[HSE] rhombohedral YOF (R-3m), B on O's site (remark: this charge state isn't settled): distance from the B atom to its nearest neighbour, O (charge +5) = 1.36 Å, displacement of the B atom from the lattice site (charge +5) = 1.05 Å, distance from the B atom to its nearest neighbour, O (charge +3) = 1.40 Å, displacement of the B atom from the lattice site (charge +3) = 1.10 Å, distance from the B atom to its nearest neighbour, O (charge +1) = 1.45 Å, displacement of the B atom from the lattice site (charge +1) = 0.65 Å
[r²SCAN] HfO2 (Pca21), B on O's site, on the 4a site with 3 Hf + 1 O neighbours at a mean 2.21 Å: distance from the B atom to its nearest neighbour, O (charge -1) = 1.58 Å, displacement of the B atom from the lattice site (charge -1) = 0.99 Å, distance from the B atom to its nearest neighbour, Hf (charge -3) = 2.11 Å, displacement of the B atom from the lattice site (charge -3) = 0.38 Å
[HSE] HfSiO4 (I41/amd), B on Hf's site: distance from the B atom to its nearest neighbour, O (charge +3) = 1.37 Å, displacement of the B atom from the lattice site (charge +3) = 1.44 Å, distance from the B atom to its nearest neighbour, O (charge +2) = 1.37 Å, displacement of the B atom from the lattice site (charge +2) = 1.47 Å, distance from the B atom to its nearest neighbour, O (charge +1) = 1.38 Å, displacement of the B atom from the lattice site (charge +1) = 1.44 Å
[DD-RSH-CAM] MgAl2O4 spinel (Fd-3m), B on Al's site (remark: this charge state isn't settled): distance from the B atom to its nearest neighbour, O (charge +4) = 1.43 Å, displacement of the B atom from the lattice site (charge +4) = 0.77 Å, distance from the B atom to its nearest neighbour, O (charge +3) = 1.47 Å, displacement of the B atom from the lattice site (charge +3) = 0.63 Å, distance from the B atom to its nearest neighbour, O (charge +1) = 1.38 Å, displacement of the B atom from the lattice site (charge +1) = 0.94 Å